Simulation summary

We ran ωB97M-V/SMD//B3LYP-D4 on Si–N bond cleavage by aqueous OH⁻ in the silicon nitride cluster model Si(NH<sub>2</sub>)<sub>3</sub>-NH<sub>2</sub> (explicit solvation by 3 further H2O, 1 mol dm⁻³ etchant, by an associative mechanism) (remark: this method missed its lab check) and found that its product complex (PC) electronic energy relative to infinitely separated reactants is -100.5 kJ mol⁻¹.
When an In atom (bonded to 6 O; 3.93 Å from the defect) at an O vacancy holding one H (charge +1; as H on metal; the missing O was bonded to 1 In and 2 Ga; nearest metals Ga at 1.9 Å, Ga at 2.0 Å, In at 2.3 Å, In at 3.3 Å and Ga at 3.5 Å) in indium gallium oxide (amorphous, 1 In per 2 Ga) is calculated with DFT (r2SCAN) (remark: not checked against measurements; a learned potential made the glass; without the cell's charged background, about 0.2 eV higher per unit of positive charge; with the core hole its sign may differ), the initial-state chemical shift of the In 1s binding energy from its mean in the defect-free film is -0.46 eV and the initial-state In 1s core-level binding energy shift relative to the same atom in the defect-free structure is 0.04 eV.
We ran RPBE//r2SCAN+rVV10 on the etch reaction AlF3(s) + 3 HCOOH(g) → Al(HCOO)3(g) + 3 HF(g) of bulk crystalline AlF<sub>3</sub> (R-3c) (remark: only r2SCAN+rVV10 has a lab check's verdict) and found that its ΔE<sub>rxn</sub> per atom removed (overall reaction) is 2.19 eV.
When the gas-phase reaction Ge(iPr)Cl3 → GeHCl3 + propene is calculated with r2SCAN-D4//PBE0-D3(BJ) (remark: not checked against measurements), the ΔH‡ (298 K), one step is 342.1 kJ mol⁻¹.
When the gas-phase ligand-exchange reaction Zn(CH<sub>3</sub>)<sub>2</sub> + SiH<sub>3</sub>N(CH<sub>3</sub>)<sub>2</sub> → Zn(N(CH<sub>3</sub>)<sub>2</sub>)(CH<sub>3</sub>) + SiH<sub>3</sub>CH<sub>3</sub> is calculated with CCSD(T)//ωB97X-D3(BJ) (remark: not checked against measurements; its basis overbinds saddles with such heavy atoms, so the barrier is probably too low), the enthalpy barrier at 298 K with respect to the free reactants on the singlet potential energy surface is 66.6 kJ mol⁻¹.
When CH<sub>3</sub>CH<sub>2</sub>OH* dissociation to CH<sub>3</sub>CH<sub>2</sub>O* + H* on Cl/Rh(111) with 6.0 Cl atoms/nm² (1.01 nm² surface supercell) is calculated with r2SCAN+rVV10//rev-vdW-DF2 (remark: the same calculation in rev-vdW-DF2 missed its lab check on clean surfaces' barriers; the slab's lower magnetic state isn't used), the forward activation barrier from the adsorbed reactant is 1.18 eV, the reverse barrier referenced to the products adsorbed separately is 0.79 eV and the transition-state energy relative to that on the clean surface, both referenced to the gas phase is 0.23 eV.
We ran HSE06-D3(BJ)//r2SCAN+rVV10 on the reaction SiH3* → SiH* + H2(g) (elimination from an adsorbed fragment; the group's H leaves with one of its own H atoms) at the two atoms of one dimer (Ge-SiH3 and Ge-H) on 2×1-reconstructed Ge(001), otherwise H-terminated (surface cell area 2.56 nm²) (remark: not checked against measurements) and found that its E<sub>act</sub> is 2.18 eV and its backward barrier from the adsorbed products is 0.23 eV.
We ran rev-vdW-DF2 on CH<sub>3</sub>C(O)<sub>2</sub>CHC(CH<sub>3</sub>)O* on Co(0001) and found that its Bader charge on the adsorbate (net) is -1.78 e, its Δφ on adsorption at 0.85 nm² per adsorbate is -0.94 eV and its highest harmonic wavenumber of the adsorbate is 3038 1/cm.